DFT results

compound  symmetry  case  theory  remark  result
CuAlHf₂O₆  R3, no. 146  -  MACE-MPA-0 (machine-learned potential)  -  bulk modulus 168 GPa
MgPbSSe  Cm, no. 8  chlorine-on-sulfur substitution, 25% Cl-doped, under -1.6% (11-20) epitaxial strain  GGA-PBE  -  lattice constant a 6.878 Å; lattice constant b 4.127 Å; lattice constant c 7.041 Å; mean distance from the doped site to its 6 nearest neighbours 2.940 Å; change in volume per atom 0.845 %
Ag  Fm-3m, no. 225  -  r²SCAN  -  density of states within about 0.2 eV of the Fermi level 0.264 states/eV per atom; mean Fermi velocity 14.52 10⁵ m/s
Sr₂H₂BrCl  P4mm, no. 99  -  r²SCAN  doubtful: it includes the strain energy of another functional's geometry  energy of mixing from SrHBr and SrHCl in the P4/nmm structure 6.404 meV/atom